DFT results

1. InGaZnO4 (amorphous), O atom (bonded to 1 In, 1 Ga and 1 Zn; 3.20 Å from the defect) at an O vacancy holding one H (charge +1; as H on metal; the missing O was bonded to 2 Ga and 1 Zn; nearest metals Ga at 1.8 Å, Zn at 2.0 Å, Ga at 2.8 Å, Zn at 3.2 Å and In at 3.3 Å): LAK on r2SCAN geometries (remark: such values missed their lab check; a learned potential made the glass) C_Q(¹⁷O) 3.95 MHz